reaction CHCHC* → CHC* + CH* on Mo/Si-terminated tetragonal MoSi2(110) by RPBE//rev-vdW-DF2 => transition-state energy relative to the adsorbed reactant 2.02 eV
SiH3CH3* → CH3* + SiH3* on Si-terminated CoSi2(111) with 16.1 preadsorbed Si atoms/nm², 1.12 nm² cell by r2SCAN+rVV10//rev-vdW-DF2 (remark: the same calculation in rev-vdW-DF2 missed its lab check on clean surfaces' barriers) => transition-state energy relative to the adsorbed reactant 1.39 eV, reverse activation barrier from the separately adsorbed products 2.62 eV, apparent activation barrier, referenced to the gas-phase reactant 1.13 eV, ΔEa,app (covered − clean), with gas-phase reference states -0.24 eV